Simulation summary

Formula & Theory & Remark & Result \\
\hline
elementary step NHNH* + * → NHN* + H* on Ru(10-15) & rev-vdW-DF2 & - & stretched N-H bond length in the TS geometry (bond breaking) 1.45 Å; abs(ν_imag) at the TS, rigid slab 1240 1/cm; q_ads(TS), net Bader charge -0.78 e; zero-point vibrational energy correction to the forward reaction barrier -0.22 eV \\
conversion of Ta(NH2)Br5* to Ta(HBr)(NH)Br4* on N-terminated ε-TaN(10-11) & rev-vdW-DF2 & the barrier may be far too high, as the path may not begin at the reactant's lowest pose & stretched N-H bond length in the TS geometry (bond breaking) 1.78 Å; r(Br···H) of the newly forming bond in the transition structure 1.53 Å; abs(ν_imag) at the TS, rigid slab 323 1/cm; q_ads(TS), net Bader charge -0.70 e; zero-point vibrational energy correction to the forward reaction barrier -0.16 eV \\